r²SCAN+rVV10 gives a surface O atom (bonded to Si, and to Mo of the adsorbate; 0.4 Å below the adsorbate-free surface's top heavy atom) beside the adsorbed product of the step O-MoCl4* + N2H4 → O-MoCl3(NHNH2)* + HCl (earlier: MoCl5 binds at O-H and loses Cl as HCl) on hydroxylated α-cristobalite SiO2(101) (single silanols, 4.9 OH/nm²) (coverage 0.61 × 10¹⁴ cm⁻²) (remark: the product may have lower forms) an O-Si bond distance of 1.63 angstrom and an interatomic distance of the O-Mo bond (substrate to adsorbate) of 1.86 angstrom.